Simulation summary

Formula & Space group & Case & Functional & Result \\
\hline
Cd8TeSe6S & F-43m & - & Stillinger-Weber (force field) & isotropic shear modulus μ (Hill approximation) 30.30 GPa; Hill Young's modulus E$_{H}$ 76.32 GPa; highest Gamma-point phonon wavenumber of the calculated cell 334.1 1/cm; energy of mixing ΔE$_{mix}$ (reference states: Cd$_{4}$Se$_{3}$S and Cd$_{4}$TeSe$_{3}$, both in space group P$\bar{4}$3m) 6.182 meV atom⁻¹; isotropic Poisson ratio (VRH) 0.260; polycrystalline P-wave velocity 4.056 km s⁻¹ \\
TaNbRu2 & P2/m & (100) surface, 4.5 Å film & PBEsol & mean nearest-neighbour distance 2.561 Å; extent of the slab's atomic coordinates along the surface normal 2.319 Å; shortest interatomic distance 2.560 Å \\
ordered Si$_{0.5}$Ge$_{0.5}$ & Pmma & neutral Si vacancy defect, under -1.2% of biaxial strain in the (100) plane ({110} on the underlying cubic axes), 32-atom cell & GFN1-xTB (tight binding) & calculated gap between the highest occupied and lowest unoccupied levels 0.000 eV \\
Ga2AlP2As & Cm & - & LDA & hole eff. mass (directional harmonic avg.) 0.202 mₑ \\
Co$_{5}$Pd & R32 & Fe-on-Co substitution (next to 9 Co and 3 Pd), 1 in 20 & PBEsol & energy of substitution 0.0 eV \\
MgAl$_{2}$H$_{8}$ & P$\bar{3}$m1 & isolated sheet, 3 layers & HSE06 & E$_{vac}$ − E$_{VBM}$ 8.6 eV \\
ordered Ge$_{0.5}$Si$_{0.5}$O$_{2}$ & I4$_{1}$md & - & PBEsol & a 6.099 Å; lattice parameter c 5.568 Å; mass density 5.283 g/cm3; mean nearest-neighbour distance 1.788 Å; mean Ge–neighbor distance (6 nearest neighbors) 1.877 Å \\
SnGeSi & P3m1 & neutral Ge-on-Si antisite defect (next to 3 Ge and 1 Sn), 24-atom cell, from the pure elements & PBEsol & E$_{f}$ -0.2 eV \\